First-principles data

crystal & symmetry & case & theory & remark & result \\
\hline
AlN & - & Ta at the Al position (Ta$_{Al}$), most stable configuration of each charge state & DFT-HSE06 & not checked against measurements & (+/0) donor level above the valence band 4.02 eV; pressure coefficient of the energy separation from the VBM up to the (+1/0) level 5 meV/GPa; pressure derivative of the (+1/0) level depth below the conduction-band minimum 39 meV/GPa \\
4H-SiC & P63mc & Ni on Si's site, on the 2b site with 4 C neighbours at a mean 1.89 Å & r2SCAN with HSE06 band edges & less sure for a partly filled d or f shell; the host's gap may be too narrow; this method missed its lab check & (-/2-) double acceptor level above the valence band 2.64 eV; (-/2-) double acceptor level below the conduction band 0.49 eV \\
O on Se's site in free-standing monolayer 1T-SnSe2 & - & - & dielectric-dependent range-separated hybrid r2SCAN & the defect holds the carrier little better than the perfect sheet does; such values missed their lab check & (2+/0) transition level above the valence band 0.17 eV; (2+/0) transition level below the conduction band 2.19 eV; ε(+2/0) vs. vacuum -6.88 eV \\
P_Se in free-standing puckered monolayer SnSe & - & - & rev-vdW-DF2 & depends on the cell's size; such values missed their lab check & (+/0) donor level above the valence band -0.25 eV; (+/0) donor level below the conduction band 1.26 eV; ε(+1/0) vs. vacuum -4.78 eV \\
one additional Al atom in an amorphous SiOₓ network with x = 1.5 & - & mean of per-cell minimum-energy sites & HSE06 on r2SCAN geometries & not checked against measurements; the glass is a bond-switching model & (3+/+) transition level above the valence band 0.07 eV; (+/0) donor level above the valence band 1.85 eV \\
rhombohedral BaTiO3 & R3m & Cr on Ba's site & DFT-HSE06 & less sure for a partly filled d or f shell; the host's gap is unsure; this method missed its lab check & (3+/+) transition level above the valence band 1.46 eV; (3+/+) transition level below the conduction band 2.83 eV; (+/0) donor level above the valence band 2.71 eV; (+/0) donor level below the conduction band 1.58 eV \\
monoclinic HfO2 & P21/c & Ce on Hf's site & DFT-HSE06 & less sure for a partly filled d or f shell; the host's gap may be too narrow; not checked against measurements & (0/-) acceptor level above the valence band 3.61 eV; (0/-) acceptor level below the conduction band 2.07 eV \\
ZrO$_2$ & P4$_2$/nmc & Pt at the Zr position (Pt$_{Zr}$) & DD-RSH-CAM & spin-orbit coupling matters here, and is left out; less sure for a partly filled d or f shell & (3+/0) transition level above the valence band 2.19 eV; (3+/0) transition level below the conduction band 4.48 eV; (0/2-) transition level above the valence band 3.47 eV; (0/2-) transition level below the conduction band 3.20 eV; (2-/4-) transition level above the valence band 4.83 eV; (2-/4-) transition level below the conduction band 1.84 eV \\
freestanding monolayer 2H-MoS$_2$ with CO at the S site & - & - & r2SCAN+rVV10 & such values missed their lab check & (-/2-) double acceptor level above the valence band 2.39 eV; (-/2-) double acceptor level below the conduction band -0.62 eV; ε(-1/-2) vs. vacuum -3.77 eV \\
beta-Si$_3$N$_4$ & - & Ti interstitial defect (Ti$_{i}$), M$_{tot}$ = 2 μ_B at q = +2, M$_{tot}$ = 3 μ_B at q = +1 & DFT-r2SCAN & this method missed its lab check & (2+/+) double donor level above the valence band 2.03 eV; (2+/+) double donor level below the conduction band 2.96 eV \\
Si & - & Zn interstitial defect (Zn$_{i}$), M$_{tot}$ = 0 μ_B at q = +2, M$_{tot}$ = 1 μ_B at q = +1 & DFT-HSE06 & - & (2+/+) double donor level above the valence band 0.32 eV; (2+/+) double donor level below the conduction band 0.82 eV \\
beta-Ga$_2$O$_3$ & C2/m & Rh at the Ga position (Rh$_{Ga}$), Wyckoff letter i, multiplicity 4, bonded to 6 O, mean bond length 2.00 Å & r2SCAN with HSE06 band edges & less sure for a partly filled d or f shell; the carriers may be the host's own; a charge may not be stable; the host's gap may be too narrow & (2+/+) double donor level above the valence band 0.75 eV; (2+/+) double donor level below the conduction band 3.45 eV \\